Ru(0001), with a full layer of H in fcc hollows, surface Ru atom (bonded to 2 H and 9 Ru, and to O of the adsorbate; level with the adsorbate-free surface's top heavy atom; one of 3 alike) beside reacted MeCHO (turned into C2H5O (with H from the slab, on Ru)), coverage 0.99 per nm² by r2SCAN on r2SCAN+rVV10 geometries (remark: other products may be lower) -> Bader effective charge of ruthenium in the ground state 0.29 e, Bader charge on core-ionised Ru, counting the hole's positive charge -0.03 e
RuAl(110) (clean surface), surface Ru atom (bonded to 6 Al and 4 Ru, and to Cl and W of the adsorbate; 0.2 Å above the adsorbate-free surface's top heavy atom; one of 2 alike) beside intact adsorbed WOCl4, adsorbed at a surface density of 1.00 × 10¹⁴ per cm² by r2SCAN on r2SCAN+rVV10 geometries (remark: at best metastable, as a reacted form is lower) -> Bader effective charge of ruthenium in the ground state -1.36 e, Bader charge on core-ionised Ru, counting the hole's positive charge -1.28 e, initial-state Ru 3d5/2 CLS range over like atoms (max − min) 0.20 eV